First-principles data

Q: What does r2SCAN give for the (100) facet of Ti₃Ca₂O₈ in No. 12 (top layer Ca, then 4 O, from the bulk band edges)?
A: The ionization potential is 3.81 eV.

Task: estimate the r2SCAN result for the (21-31) surface of Y3ZrO6 in R-3 (ending in O over Zr, from the bulk band edges).
Answer: ionization potential 2.77 eV